Ge₃Ta₅ (I4/mcm, tetragonal) (absolute temperature 600 K) was studied in r²SCAN, where its 100 × F_cubic/F_harmonic at classical thermal displacements equals 17, its percent 4-phonon contribution to τ⁻¹ of heat-carrying phonons equals 11 and its percentage contribution of tunneling to thermal conductivity equals 8.
NiRu3Al4 (Pmmm) was studied in r²SCAN, where its intrinsic resistivity at 300 K equals 9.3 μΩ·cm.
Within r²SCAN and HSE06, CaGd₂O₄ (Fd3̄m, cubic) is found to have a frequency of the strongest IR mode of 249 cm⁻¹, an IR intensity of the most intense mode of 3553 km/mol, a sum of IR intensities of 5382 km/mol and a highest longitudinal-optic (LO) polar mode frequency of 563 cm⁻¹.
ordered Sr₀.₅Ca₀.₅AlSiN₃ (P1, triclinic) was studied in r²SCAN, where its nearest-neighbour Si–N distance equals 1.71 angstrom, its nearest-neighbour Al–N distance equals 1.84 angstrom, its nearest-neighbour Ca–N distance equals 2.43 angstrom and its nearest-neighbour Sr–N distance equals 2.60 angstrom.